Calculated properties

Zr3MoRu2 (space group P4/mmm) by PET-OMAD-S (machine-learned potential) -> incompressibility 167 GPa
In2Al2PSb3 (space group R3m) by PET-OMat-S (machine-learned potential) -> incompressibility 45 GPa
Mo2BP (space group P63/mmc) by PET-OMAD-S (machine-learned potential) -> incompressibility 226 GPa
HfMgAl2 (space group P4/mmm) by PET-OMat-S (machine-learned potential) -> incompressibility 89 GPa